Relaxed structures from a DFT study of Ge on Se's site in MgZn3Se4 (P-43m)

They can include metastable forms and reference structures, such as a clean host or a free molecule. Learned potentials proposed many of the starting structures, and made any amorphous part.

A periodic cell (GeMg6Se23Zn18, charge -2), relaxed in r2SCAN:
48
Lattice="-5.7376 -5.7376 5.7376 -5.7376 5.7376 5.7376 -5.7376 0 -11.4751" pbc="T T T"
Zn -8.566 0.025 -8.618
Se -7.216 1.51 -7.209
Mg -5.726 0.02 -5.802
Mg -11.458 -0.033 -5.728
Zn -8.594 2.863 -5.726
Zn -8.696 -2.947 -5.619
Ge -10.062 -4.31 -4.329
Se -7.155 -1.403 -4.27
Se -10.002 1.462 -4.268
Zn -11.348 -2.937 -2.972
Zn -5.779 -2.842 -2.855
Zn -8.596 -0.014 -2.859
Zn -2.872 0 -2.901
Zn -5.728 2.845 -2.901
Zn -11.461 2.862 -2.862
Zn -14.345 0.014 -2.834
Se -4.25 -1.473 -1.47
Se -12.933 1.499 -1.483
Se -7.186 1.469 -1.453
Se -7.174 -4.262 -1.434
Se -10.009 -1.397 -1.418
Se -9.977 4.229 -1.445
Zn -8.59 -2.834 -0.041
Mg -11.528 0.021 0.024
Mg -5.723 -0.009 -0.01
Zn -8.636 2.833 0.015
Se -9.982 -4.265 1.428
Se -4.242 1.466 1.419
Se -12.929 -1.498 1.499
Se -7.2 -1.448 1.474
Se -10.028 1.464 1.512
Se -7.203 4.235 1.468
Zn -14.464 0.096 2.766
Zn -5.707 2.828 2.848
Zn -5.722 -2.828 2.906
Zn -8.613 -0.006 2.879
Se -7.229 -4.271 4.221
Se -4.233 -1.419 4.235
Se -4.281 4.222 4.238
Se -10.011 -1.478 4.267
Se -7.202 1.458 4.272
Zn -8.556 -2.842 5.731
Mg -11.479 -0.002 5.748
Mg -5.738 5.726 5.722
Zn -8.617 2.845 5.762
Se -7.236 -1.427 7.223
Se -10.037 1.468 7.23
Se -7.224 4.234 7.191

A periodic cell (GeMg6Se23Zn18), relaxed in r2SCAN:
48
Lattice="-5.7376 -5.7376 5.7376 -5.7376 5.7376 5.7376 -5.7376 0 -11.4751" pbc="T T T"
Se -7.04 -1.311 -10.084
Se -7.182 1.442 -7.173
Zn -8.925 -3.2 -6.212
Mg -11.304 -5.518 -5.857
Mg -5.965 -0.228 -5.658
Mg -11.462 -0.033 -5.735
Zn -8.567 2.85 -5.719
Se -4.398 1.321 -4.277
Se -9.976 1.432 -4.282
Se -7.605 -1.853 -4.159
Ge -9.628 -3.947 -4.033
Zn -11.433 -2.872 -2.857
Zn -2.899 -0.043 -2.878
Zn -5.752 2.791 -2.857
Zn -11.381 2.931 -2.945
Zn -8.714 -0.08 -2.773
Zn -5.814 -2.922 -2.738
Se -12.839 1.455 -1.623
Se -15.685 -1.45 -1.462
Se -7.257 1.42 -1.459
Se -4.3 -1.459 -1.433
Se -10.022 4.291 -1.417
Se -7.167 -4.307 -1.252
Se -10.125 -1.429 -1.3
Mg -5.774 0.003 0.035
Zn -8.637 2.845 0.019
Zn -8.721 -2.922 0.055
Mg -11.582 0.071 0.119
Se -12.951 -1.51 1.546
Se -7.305 -1.453 1.451
Se -10.053 1.512 1.54
Se -4.273 1.494 1.454
Se -7.204 4.234 1.495
Zn -5.788 -2.832 2.771
Zn -2.804 0.056 2.798
Zn -8.64 0.023 2.903
Zn -5.724 2.869 2.905
Zn -14.265 0.044 2.952
Se -4.306 -1.391 4.104
Se -7.22 -4.243 4.201
Se -10.034 -1.492 4.26
Se -7.193 1.47 4.297
Zn -8.611 -2.871 5.706
Zn -8.53 2.944 5.745
Mg -11.391 -0.044 5.844
Se -7.203 -1.509 7.179
Se -9.941 1.527 7.212
Zn -8.559 -0.027 8.54

A periodic cell (GeMg6Se23Zn18, net moment 2 μB), relaxed in r2SCAN:
48
Lattice="-5.7376 -5.7376 5.7376 -5.7376 5.7376 5.7376 -5.7376 0 -11.4751" pbc="T T T"
Se -7.226 -1.466 -9.984
Se -10.002 -1.519 -7.16
Se -7.29 1.46 -7.163
Zn -8.491 -2.948 -5.755
Mg -5.722 0.028 -5.776
Mg -11.482 -0.027 -5.719
Zn -8.653 2.875 -5.719
Se -7.165 -1.45 -4.286
Se -10.008 1.453 -4.268
Ge -9.949 -4.161 -4.186
Zn -11.596 -2.968 -2.912
Zn -5.712 -2.847 -2.88
Zn -8.611 -0.032 -2.872
Zn -2.86 -0.007 -2.877
Zn -5.719 2.837 -2.879
Zn -11.44 2.879 -2.899
Se -7.183 -4.238 -1.475
Se -10.033 -1.501 -1.507
Se -4.26 -1.455 -1.46
Se -12.876 1.453 -1.525
Se -7.21 1.461 -1.485
Se -9.979 4.301 -1.508
Zn -8.619 -2.846 -0.017
Mg -11.434 0.001 -0.025
Mg -5.741 0.013 0.001
Mg -0.069 0.013 0.004
Zn -8.596 2.875 -0.019
Se -12.888 -1.502 1.424
Se -9.985 -4.276 1.453
Se -7.21 -1.458 1.462
Se -9.996 1.482 1.457
Se -4.278 1.467 1.484
Se -7.196 4.27 1.459
Zn -14.213 -0.034 2.837
Zn -5.747 -2.854 2.874
Zn -8.605 0.009 2.866
Zn -2.906 -0.022 2.899
Zn -5.739 2.87 2.88
Se -7.23 -4.244 4.265
Se -10.02 -1.463 4.255
Se -7.2 1.463 4.28
Zn -8.634 -2.856 5.744
Mg -11.469 0.01 5.735
Zn -8.604 2.864 5.739
Se -7.265 -1.448 7.216
Se -10.024 1.489 7.211
Zn -8.635 0.02 8.613
Se -10.035 -1.436 10.032

A periodic cell (GeMg6Se23Zn18, charge +2), relaxed in r2SCAN:
48
Lattice="-5.7376 -5.7376 5.7376 -5.7376 5.7376 5.7376 -5.7376 0 -11.4751" pbc="T T T"
Se -6.675 -0.969 -9.695
Zn -8.594 0.162 -8.51
Se -7.24 1.513 -7.02
Zn -8.284 -2.514 -6.073
Mg -11.45 0.024 -5.675
Mg -5.737 -0.004 -5.613
Zn -8.606 2.925 -5.585
Se -7.258 -1.489 -4.2
Se -10 1.488 -4.214
Ge -10.667 -4.903 -3.715
Zn -11.679 -2.852 -2.917
Zn -2.858 0.111 -2.942
Zn -8.653 0.014 -2.793
Zn -5.712 2.869 -2.807
Zn -11.284 2.87 -2.718
Se -7.264 -4.294 -1.508
Se -10.079 -1.521 -1.533
Se -4.261 -1.422 -1.53
Se -12.912 1.482 -1.496
Se -15.657 -1.441 -1.439
Se -7.19 1.458 -1.438
Se -9.926 4.228 -1.232
Zn -8.643 -2.872 -0.061
Mg -11.441 -0.013 0.008
Mg -5.747 -0.025 0.015
Zn -8.5 2.805 0.142
Se -7.238 -1.484 1.435
Se -4.223 1.441 1.433
Se -10.009 -4.213 1.479
Se -12.874 -1.468 1.517
Se -9.981 1.434 1.509
Se -7.141 4.284 1.568
Zn -5.766 -2.833 2.81
Zn -11.496 2.79 2.849
Zn -5.567 2.878 2.822
Zn -14.355 -0.16 2.867
Zn -8.588 -0.043 2.869
Se -4.289 -1.417 4.215
Se -7.112 1.497 4.245
Se -7.188 -4.206 4.274
Se -9.999 -1.439 4.299
Mg -6.452 5.014 5.01
Zn -8.942 2.528 5.358
Zn -8.628 -2.836 5.738
Mg -11.534 0 5.721
Se -7.274 -1.403 7.184
Se -10.032 1.499 7.192
Zn -8.62 0.06 8.577

A periodic cell (GeMg6Se23Zn18, charge +2, net moment 2 μB), relaxed in r2SCAN:
48
Lattice="-5.7376 -5.7376 5.7376 -5.7376 5.7376 5.7376 -5.7376 0 -11.4751" pbc="T T T"
Se -6.726 -0.996 -9.721
Zn -8.614 0.153 -8.55
Se -7.304 1.494 -6.99
Zn -8.335 -2.575 -6.099
Mg -11.445 -0.002 -5.707
Mg -5.779 -0.013 -5.61
Zn -8.662 2.949 -5.589
Se -7.31 -1.533 -4.226
Se -10.04 1.489 -4.229
Ge -10.656 -4.925 -3.781
Zn -2.89 0.007 -2.956
Zn -8.663 0.02 -2.837
Zn -5.742 2.879 -2.83
Zn -11.68 -2.826 -2.664
Zn -11.337 2.876 -2.745
Se -15.638 -1.506 -1.554
Se -4.303 -1.456 -1.552
Se -10.056 -1.483 -1.474
Se -12.923 1.448 -1.523
Se -7.207 1.449 -1.475
Se -7.246 -4.26 -1.444
Se -9.984 4.186 -1.209
Zn -8.651 -2.861 0.002
Mg -11.483 0.002 0.039
Mg -5.74 -0.014 -0.024
Zn -8.513 2.76 0.123
Se -7.227 -1.459 1.414
Se -4.242 1.45 1.413
Se -10.038 -4.232 1.477
Se -12.967 -1.419 1.543
Se -9.997 1.417 1.517
Se -7.166 4.263 1.5
Zn -5.754 -2.83 2.759
Zn -11.509 2.797 2.836
Zn -5.671 2.852 2.81
Zn -8.597 -0.068 2.875
Zn -14.301 -0.18 3.129
Se -7.265 -4.182 4.135
Se -4.29 -1.428 4.18
Se -7.129 1.436 4.221
Se -10.017 -1.455 4.293
Mg -5.865 5.631 5.268
Zn -8.864 2.586 5.356
Zn -8.621 -2.864 5.712
Mg -11.488 0.009 5.75
Se -7.171 -1.521 7.172
Se -9.96 1.504 7.181
Zn -8.556 -0.016 8.505

A periodic cell (GeMg6Se23Zn18, charge +4), relaxed in r2SCAN:
48
Lattice="-5.7376 -5.7376 5.7376 -5.7376 5.7376 5.7376 -5.7376 0 -11.4751" pbc="T T T"
Se -7.122 -1.399 -9.858
Ge -5.454 0.308 -8.934
Se -7.155 1.387 -7.27
Zn -8.296 -2.539 -6.1
Zn -8.739 3.028 -5.57
Mg -5.745 0.015 -5.549
Se -9.972 1.442 -4.293
Se -7.259 -1.506 -4.23
Zn -2.851 0.094 -2.899
Zn -11.425 2.694 -2.864
Zn -8.601 0.034 -2.847
Zn -11.812 -2.403 -2.546
Se -7.161 -4.215 -1.453
Se -15.633 -1.496 -1.543
Se -9.956 -1.462 -1.456
Se -4.251 -1.393 -1.52
Se -12.917 1.42 -1.461
Se -7.214 1.535 -1.503
Se -10.083 4.359 -1.529
Mg -5.786 -0.003 -0.052
Zn -8.59 -2.877 0.042
Mg -11.365 0.059 0.031
Zn -8.386 2.767 0.202
Se -12.84 -1.486 1.425
Se -7.213 -1.443 1.444
Se -4.284 1.474 1.36
Se -9.987 -4.226 1.48
Se -9.96 1.519 1.499
Se -7.141 4.357 1.499
Zn -5.752 -2.833 2.79
Zn -3.082 0.047 2.831
Zn -5.66 2.857 2.773
Zn -11.38 -2.85 2.915
Zn -8.564 0.01 2.864
Zn -11.425 2.89 2.851
Zn -13.849 -0.339 3.216
Se -7.172 -4.198 4.247
Se -4.324 -1.451 4.249
Se -7.138 1.529 4.227
Se -9.969 -1.41 4.268
Mg -6.259 5.165 5.113
Zn -8.806 2.698 5.479
Zn -8.632 -2.869 5.682
Mg -5.75 0.037 5.727
Mg -11.398 0.054 5.755
Se -7.242 -1.435 7.142
Se -9.959 1.547 7.214
Zn -8.589 0.061 8.529

A periodic cell (GeMg6Se23Zn18, charge -1, net moment 1 μB), relaxed in r2SCAN:
48
Lattice="-5.7376 -5.7376 5.7376 -5.7376 5.7376 5.7376 -5.7376 0 -11.4751" pbc="T T T"
Zn -8.591 0.012 -8.61
Se -7.254 1.47 -7.162
Se -10.009 4.273 -7.183
Zn -8.732 -2.985 -5.776
Mg -11.453 -5.685 -5.738
Mg -11.47 -0.022 -5.724
Mg -5.754 -0.015 -5.745
Zn -8.622 2.849 -5.691
Se -7.234 -1.496 -4.302
Se -12.916 4.286 -4.271
Se -10.013 1.445 -4.246
Ge -9.939 -4.207 -4.143
Zn -11.523 -2.945 -2.92
Zn -5.788 -2.86 -2.855
Zn -8.607 -0.055 -2.859
Zn -2.868 -0.017 -2.872
Zn -5.73 2.82 -2.872
Zn -11.458 2.857 -2.855
Se -4.274 -1.473 -1.462
Se -7.206 1.436 -1.457
Se -12.929 1.469 -1.498
Se -7.214 -4.287 -1.449
Se -10.055 -1.463 -1.449
Se -10.001 4.21 -1.403
Zn -8.622 -2.865 -0.028
Mg -11.514 0.001 0.021
Mg -5.733 -0.005 0.016
Zn -8.621 2.805 0.036
Se -9.996 -4.295 1.457
Se -12.921 -1.517 1.498
Se -7.234 -1.457 1.467
Se -10.035 1.45 1.514
Se -4.264 1.477 1.462
Se -7.201 4.242 1.477
Zn -14.419 -0.047 2.83
Zn -5.751 -2.839 2.866
Zn -8.628 -0.01 2.897
Zn -5.725 2.858 2.887
Se -4.278 -1.433 4.224
Se -7.217 -4.257 4.261
Se -10.035 -1.479 4.283
Se -7.207 1.463 4.285
Zn -8.604 -2.848 5.745
Mg -11.488 0.011 5.755
Zn -8.598 2.876 5.755
Se -7.25 -1.437 7.214
Se -10.025 1.487 7.216
Zn -8.618 0.018 8.614

A periodic cell (GeMg6Se23Zn18, charge +3, net moment 1 μB), relaxed in r2SCAN:
48
Lattice="-5.7376 -5.7376 5.7376 -5.7376 5.7376 5.7376 -5.7376 0 -11.4751" pbc="T T T"
Se -6.772 -1.061 -9.734
Se -7.203 1.46 -7.076
Zn -8.278 -2.531 -6.119
Mg -11.454 0.022 -5.704
Zn -8.617 2.957 -5.62
Mg -5.744 -0.018 -5.55
Se -9.969 1.476 -4.267
Se -7.282 -1.522 -4.213
Ge -10.85 -5.035 -3.513
Zn -2.867 0.124 -2.939
Zn -8.629 0.029 -2.824
Zn -11.291 2.814 -2.775
Zn -11.703 -2.674 -2.733
Se -7.225 -4.249 -1.47
Se -15.646 -1.456 -1.483
Se -10.025 -1.484 -1.485
Se -4.258 -1.409 -1.531
Se -12.897 1.461 -1.527
Se -7.202 1.487 -1.46
Se -9.984 4.236 -1.267
Zn -8.623 -2.865 0.001
Mg -11.437 0.027 0.021
Mg -5.767 -0.018 -0.009
Zn -8.479 2.817 0.142
Se -4.234 1.443 1.398
Se -10.027 -4.195 1.488
Se -7.223 -1.469 1.452
Se -12.918 -1.422 1.502
Se -9.97 1.461 1.501
Se -7.148 4.305 1.556
Zn -5.757 -2.854 2.798
Zn -11.462 2.827 2.838
Zn -5.576 2.867 2.787
Zn -11.459 -2.829 2.931
Zn -8.581 -0.019 2.871
Zn -2.937 0.135 2.934
Zn -14.227 -0.179 3.066
Se -4.301 -1.433 4.212
Se -7.106 1.515 4.238
Se -7.168 -4.226 4.262
Se -9.988 -1.427 4.292
Mg -6.452 4.979 4.961
Zn -8.94 2.537 5.354
Zn -8.625 -2.871 5.696
Mg -11.494 0.006 5.742
Se -7.239 -1.453 7.154
Se -9.996 1.499 7.195
Zn -8.593 0.031 8.542

A periodic cell (GeMg6Se23Zn18, charge +4), relaxed in r2SCAN with forces of up to 0.18 eV/Å left:
48
Lattice="-5.7376 -5.7376 5.7376 -5.7376 5.7376 5.7376 -5.7376 0 -11.4751" pbc="T T T"
Zn -8.635 -0.088 -8.461
Se -10.006 -1.522 -7.113
Se -7.221 1.432 -7.138
Zn -8.156 -2.578 -6.023
Mg -5.651 0.029 -5.689
Mg -11.411 0.063 -5.669
Zn -8.616 2.897 -5.667
Ge -12.366 -4.728 -4.72
Se -12.873 4.284 -4.319
Se -7.107 -1.471 -4.215
Se -9.904 1.459 -4.239
Zn -2.957 -0.018 -3.042
Zn -14.34 0.013 -2.817
Zn -8.514 0.028 -2.846
Zn -11.247 2.861 -2.849
Zn -11.762 -2.553 -2.509
Se -7.13 -4.235 -1.477
Se -9.916 -1.48 -1.488
Se -4.149 -1.5 -1.483
Se -12.814 1.474 -1.543
Se -7.103 1.48 -1.45
Se -15.709 -1.411 -1.387
Se -9.914 4.28 -1.402
Zn -8.517 -2.847 0.004
Mg -5.68 -0.059 -0.028
Mg -11.336 0.048 0.002
Zn -8.493 2.835 0.049
Se -9.939 -4.202 1.443
Se -12.826 -1.474 1.405
Se -4.01 1.361 1.36
Se -7.111 -1.493 1.512
Se -9.875 1.461 1.477
Se -7.047 4.24 1.559
Zn -11.351 2.8 2.826
Zn -5.318 2.785 2.773
Zn -11.405 -2.868 2.872
Zn -5.631 -2.869 2.852
Zn -8.482 0.033 2.857
Zn -13.907 -0.345 3.177
Se -9.962 -1.388 4.222
Se -7.033 1.553 4.244
Se -7.157 -4.351 4.296
Mg -6.8 4.459 4.453
Zn -8.618 -2.713 5.645
Zn -8.666 2.701 5.733
Mg -11.429 0.024 5.753
Se -7.201 -1.423 7.201
Se -9.963 1.439 7.253

A periodic cell (GeMg6Se23Zn18, charge +3, net moment 1 μB), relaxed in r2SCAN:
48
Lattice="-5.7376 -5.7376 5.7376 -5.7376 5.7376 5.7376 -5.7376 0 -11.4751" pbc="T T T"
Zn -8.456 0.118 -8.674
Se -7.096 1.502 -7.267
Se -9.937 4.197 -7.209
Se -10.006 -1.428 -7.092
Zn -8.198 -2.764 -5.969
Mg -5.669 0.029 -5.759
Mg -11.52 0.125 -5.688
Zn -8.535 2.817 -5.736
Ge -10.66 -3.327 -5.278
Se -7.123 -1.481 -4.28
Se -9.908 1.443 -4.287
Se -12.977 4.152 -4.156
Zn -3.134 -0.4 -3.188
Zn -11.633 -2.598 -2.866
Zn -8.562 -0.044 -2.887
Zn -11.327 2.81 -2.895
Zn -5.685 2.788 -2.833
Se -9.939 -1.538 -1.526
Se -12.803 1.388 -1.521
Se -7.174 1.41 -1.497
Se -4.257 -1.536 -1.429
Se -9.963 4.214 -1.437
Zn -8.557 -2.922 -0.017
Mg -11.353 -0.056 -0.003
Mg -5.747 -0.038 -0.009
Zn -8.546 2.758 -0.003
Se -12.828 -1.553 1.421
Se -7.118 4.203 1.433
Se -9.926 -4.294 1.489
Se -7.224 -1.483 1.469
Se -9.948 1.423 1.471
Se -4.252 1.401 1.47
Zn -5.688 -2.755 2.799
Zn -11.411 2.799 2.823
Zn -8.6 -0.036 2.896
Zn -5.68 2.801 2.862
Zn -13.946 -0.413 3.161
Se -12.918 1.449 4.221
Se -7.206 1.489 4.247
Se -9.988 -1.508 4.274
Se -6.813 -3.997 4.69
Mg -6.183 5.146 5.338
Mg -11.438 0.006 5.719
Zn -8.616 2.772 5.768
Zn -8.684 -2.781 5.868
Se -7.351 -1.259 7.233
Se -10.063 1.491 7.243
Zn -8.718 0.119 8.701

A periodic cell (GeMg6Se23Zn18, charge +3, net moment 1 μB), relaxed in r2SCAN:
48
Lattice="-5.7376 -5.7376 5.7376 -5.7376 5.7376 5.7376 -5.7376 0 -11.4751" pbc="T T T"
Se -9.994 -1.5 -7.194
Se -7.205 1.472 -7.234
Zn -8.376 -2.868 -6.026
Mg -11.42 0.031 -5.765
Zn -8.602 2.83 -5.79
Mg -5.796 0.007 -5.697
Se -7.254 -1.552 -4.311
Se -9.944 1.505 -4.333
Zn -8.569 0.015 -2.955
Zn -11.354 2.975 -3.04
Zn -5.694 -2.829 -2.9
Zn -2.926 0.054 -2.896
Zn -11.793 -2.491 -2.573
Zn -5.495 2.705 -2.623
Se -12.731 1.49 -1.691
Se -7.202 -4.173 -1.456
Se -9.948 -1.448 -1.515
Se -4.294 -1.401 -1.484
Se -7.235 1.512 -1.505
Se -15.601 -1.218 -1.41
Se -10.062 4.246 -1.402
Mg -11.314 0.137 -0.076
Zn -8.602 -2.809 0.04
Mg -5.757 0.055 0.003
Zn -8.596 2.87 0.045
Ge -14.965 0.41 0.573
Se -13.11 -1.161 1.295
Se -10.046 -4.22 1.419
Se -1.554 -1.46 1.507
Se -7.209 -1.413 1.466
Se -9.955 1.502 1.516
Se -4.293 1.542 1.507
Se -7.235 4.349 1.459
Zn -5.939 2.794 2.745
Zn -5.744 -2.803 2.836
Zn -8.555 0.033 2.881
Zn -2.943 0.027 2.875
Zn -14.101 -0.244 3.335
Se -7.284 -4.152 4.209
Se -9.998 -1.378 4.289
Se -7.208 1.519 4.326
Mg -6.19 5.506 5.448
Zn -8.659 -2.832 5.747
Mg -11.486 0.063 5.748
Zn -8.685 2.908 5.719
Se -7.207 -1.425 7.134
Se -10.05 1.538 7.186
Zn -8.533 0.157 8.431

A periodic cell (GeMg6Se23Zn18, charge +2), relaxed in r2SCAN:
48
Lattice="-5.7376 -5.7376 5.7376 -5.7376 5.7376 5.7376 -5.7376 0 -11.4751" pbc="T T T"
Se -7.221 1.461 -7.217
Se -9.981 -1.554 -7.146
Zn -8.403 -3.019 -5.917
Mg -11.405 -0.013 -5.721
Mg -5.788 -0.003 -5.679
Zn -8.44 2.894 -5.653
Se -9.906 1.51 -4.358
Se -7.252 -1.528 -4.298
Zn -11.311 2.95 -3.026
Zn -5.782 -2.875 -2.876
Zn -8.571 0.022 -2.932
Zn -3.014 0.053 -2.857
Zn -14.278 0.194 -2.921
Zn -11.797 -2.517 -2.559
Se -12.662 1.498 -1.694
Se -7.294 -4.277 -1.498
Se -9.937 -1.481 -1.519
Se -4.316 -1.473 -1.457
Se -7.232 1.497 -1.467
Se -10.078 4.178 -1.321
Se -15.455 -0.972 -1.032
Mg -11.32 0.085 -0.065
Zn -8.603 -2.886 0.03
Mg -5.769 0.011 -0.004
Zn -8.61 2.824 0.077
Ge -14.938 0.655 0.878
Se -10.088 -4.207 1.467
Se -1.566 -1.487 1.535
Se -7.236 -1.443 1.475
Se -12.846 -1.309 1.452
Se -4.31 1.491 1.527
Se -7.273 4.344 1.506
Se -9.978 1.466 1.557
Zn -6.111 2.608 2.624
Zn -5.751 -2.804 2.859
Zn -8.627 -0.042 2.92
Zn -2.968 -0.014 2.933
Zn -11.458 -2.836 2.965
Zn -14.524 -0.128 3.099
Se -7.314 -4.166 4.228
Se -10.038 -1.44 4.336
Se -7.238 1.45 4.362
Mg -6.278 5.422 5.397
Mg -11.545 0.035 5.725
Zn -8.681 -2.847 5.78
Zn -8.708 2.859 5.774
Se -7.262 -1.421 7.192
Se -10.092 1.48 7.222

A periodic cell (GeMg6Se23Zn18, charge +1, net moment 1 μB), relaxed in r2SCAN:
48
Lattice="-5.7376 -5.7376 5.7376 -5.7376 5.7376 5.7376 -5.7376 0 -11.4751" pbc="T T T"
Mg -5.905 0.112 -11.303
Se -7.245 -1.464 -9.875
Se -10.026 -1.564 -7.057
Se -7.389 1.427 -7.077
Mg -5.614 0.086 -5.825
Zn -8.393 -2.831 -5.658
Mg -11.513 -0.033 -5.666
Zn -8.72 2.904 -5.637
Se -6.969 -1.413 -4.297
Se -10.031 1.426 -4.199
Ge -9.807 -3.797 -3.778
Zn -12.026 -3.157 -3.104
Zn -8.481 -0.038 -2.956
Zn -2.849 -0.002 -2.855
Zn -5.715 2.84 -2.898
Zn -14.433 0.063 -2.75
Zn -11.444 2.868 -2.813
Se -9.858 -1.839 -1.84
Se -4.214 -1.48 -1.454
Se -7.175 1.441 -1.496
Se -9.904 4.311 -1.524
Se -12.879 1.433 -1.415
Se -15.833 -1.341 -1.284
Mg -11.358 -0.194 -0.177
Zn -8.459 -2.924 -0.025
Mg -5.7 0.003 0.006
Zn -8.549 2.851 -0.016
Se -9.962 1.37 1.346
Se -9.924 -4.234 1.445
Se -12.886 -1.475 1.414
Se -7.184 -1.453 1.467
Se -7.195 4.255 1.501
Se -4.312 1.482 1.557
Zn -11.318 2.825 2.819
Zn -5.765 -2.847 2.912
Zn -14.097 0.012 2.931
Zn -8.591 -0.002 2.867
Zn -2.998 -0.056 2.972
Zn -5.758 2.908 2.976
Se -10.025 -1.475 4.235
Se -7.245 -4.225 4.316
Se -12.725 1.46 4.307
Se -7.21 1.453 4.316
Zn -8.717 -2.868 5.744
Mg -11.38 -0.054 5.827
Zn -8.584 2.867 5.782
Se -7.407 -1.395 7.225
Se -10.014 1.517 7.275

A periodic cell (GeMg6Se23Zn18, charge +1, net moment 1 μB), relaxed in r2SCAN with forces of up to 0.10 eV/Å left:
48
Lattice="-5.7376 -5.7376 5.7376 -5.7376 5.7376 5.7376 -5.7376 0 -11.4751" pbc="T T T"
Se -7.18 1.427 -7.189
Zn -8.827 -3.159 -6.325
Zn -8.575 2.848 -5.744
Mg -5.978 -0.208 -5.645
Se -12.849 -1.589 -4.312
Se -9.959 1.422 -4.321
Se -4.441 1.367 -4.281
Se -12.851 4.348 -4.332
Ge -9.514 -3.784 -4.134
Se -7.569 -1.803 -4.125
Zn -11.37 2.902 -2.997
Zn -2.942 -0.015 -2.901
Zn -5.783 2.854 -2.855
Zn -8.698 -0.03 -2.768
Zn -11.388 -2.869 -2.725
Zn -5.775 -2.906 -2.748
Se -12.811 1.415 -1.699
Se -15.65 -1.489 -1.543
Se -7.266 1.471 -1.463
Se -4.298 -1.455 -1.437
Se -10.075 4.282 -1.424
Se -7.216 -4.275 -1.294
Se -10.088 -1.397 -1.281
Mg -5.792 0.008 0.002
Zn -8.643 2.866 0.026
Zn -8.726 -2.906 0.088
Mg -11.593 0.093 0.105
Se -7.29 -1.454 1.444
Se -4.276 1.495 1.406
Se -13.026 -1.44 1.524
Se -10.057 1.513 1.523
Se -7.232 4.251 1.494
Zn -5.76 -2.841 2.736
Zn -2.822 0.079 2.759
Zn -8.636 0.025 2.883
Zn -5.734 2.842 2.855
Zn -14.306 0.002 3.05
Se -4.295 -1.385 4.066
Se -7.237 -4.22 4.154
Se -10.032 -1.473 4.249
Se -7.191 1.461 4.272
Mg -5.803 5.671 5.432
Zn -8.611 -2.864 5.684
Mg -5.717 -0.04 5.708
Zn -8.564 2.894 5.715
Mg -11.443 -0.056 5.805
Se -9.955 1.475 7.175
Zn -8.527 -0.066 8.46

A periodic cell (GeMg6Se23Zn18, charge +2), relaxed in r2SCAN:
48
Lattice="-5.7376 -5.7376 5.7376 -5.7376 5.7376 5.7376 -5.7376 0 -11.4751" pbc="T T T"
Se -7.218 1.411 -7.36
Zn -8.259 -2.626 -6.141
Mg -5.758 0 -5.796
Zn -8.644 2.865 -5.846
Mg -11.488 -0.087 -5.717
Se -9.94 1.405 -4.357
Se -12.917 -1.654 -4.272
Se -7.235 -1.536 -4.269
Ge -11.747 -3.837 -3.79
Zn -11.432 2.772 -2.998
Zn -9.637 -3.056 -2.866
Zn -2.907 -0.082 -2.94
Zn -8.508 0.135 -2.851
Se -7.315 -4.23 -1.575
Se -12.898 1.362 -1.569
Se -4.275 -1.522 -1.494
Se -7.097 1.532 -1.497
Se -10.067 4.17 -1.48
Se -9.758 -1.262 -1.294
Mg -0.33 -0.055 -0.042
Mg -11.475 0.02 0.026
Mg -5.712 -0.016 -0.032
Zn -8.567 2.811 -0.007
Zn -8.548 -2.809 0.16
Se -10.008 -4.312 1.397
Se -12.93 -1.541 1.379
Se -4.271 1.47 1.439
Se -7.205 4.241 1.426
Se -7.084 -1.484 1.51
Se -9.946 1.421 1.457
Zn -5.697 -3.01 2.803
Zn -11.387 -2.878 2.807
Zn -2.972 -0.087 2.812
Zn -11.376 2.811 2.81
Zn -5.735 2.855 2.846
Zn -8.53 -0.036 2.864
Zn -14.069 -0.419 3.134
Se -7.297 -4.279 4.139
Se -10.022 -1.432 4.204
Se -4.327 -1.566 4.255
Se -7.151 1.422 4.262
Se -4.354 4.319 4.328
Zn -8.669 -2.88 5.635
Mg -11.52 -0.016 5.686
Zn -8.626 2.765 5.666
Se -9.976 1.353 7.151
Se -7.298 4.121 7.221
Zn -8.65 -0.126 8.595

A periodic cell (GeMg6Se23Zn18, charge +3, net moment 1 μB), relaxed in r2SCAN:
48
Lattice="-5.7376 -5.7376 5.7376 -5.7376 5.7376 5.7376 -5.7376 0 -11.4751" pbc="T T T"
Se -7.014 -1.259 -10.022
Zn -8.61 0.024 -8.561
Se -9.993 -1.453 -7.165
Se -7.237 1.442 -7.134
Zn -8.191 -2.547 -6.047
Mg -11.429 0.062 -5.677
Mg -5.679 0.055 -5.681
Zn -8.607 2.884 -5.693
Ge -11.29 -4.895 -4.914
Se -7.121 -1.472 -4.217
Se -9.926 1.475 -4.24
Zn -2.96 0.037 -2.975
Zn -11.695 -2.931 -2.919
Zn -11.303 2.904 -2.89
Zn -14.314 0.002 -2.807
Zn -8.589 -0.018 -2.836
Se -10.007 -1.611 -1.609
Se -12.819 1.493 -1.531
Se -7.177 1.47 -1.452
Se -7.106 -4.234 -1.437
Se -4.174 -1.469 -1.449
Se -15.726 -1.446 -1.428
Se -9.937 4.3 -1.398
Mg -11.344 -0.035 -0.077
Zn -8.571 -2.829 -0.03
Mg -5.759 -0.042 0.005
Zn -8.535 2.846 0.063
Se -12.852 -1.463 1.422
Se -4.17 1.383 1.376
Se -9.955 -4.186 1.48
Se -7.177 -1.501 1.53
Se -9.92 1.425 1.456
Se -7.106 4.291 1.582
Zn -11.36 2.8 2.822
Zn -5.438 2.773 2.777
Zn -11.448 -2.861 2.909
Zn -5.696 -2.865 2.921
Zn -8.554 0.013 2.899
Zn -13.908 -0.324 3.205
Se -9.977 -1.435 4.284
Se -7.109 1.578 4.287
Se -7.059 -4.302 4.482
Mg -6.819 4.506 4.496
Zn -8.617 -2.795 5.755
Mg -11.389 0.036 5.8
Zn -8.669 2.764 5.795
Se -7.231 -1.398 7.19
Se -9.956 1.492 7.31
